{"formula": "Hf5MnRh4", "sg": "P4/mmm, no. 123", "xc": "r²SCAN", "energy width ΔE of the hyperbolic window [eV]": 0.00, "average interband dielectric loss factor ε″ over the 800–2500 nm band": 23}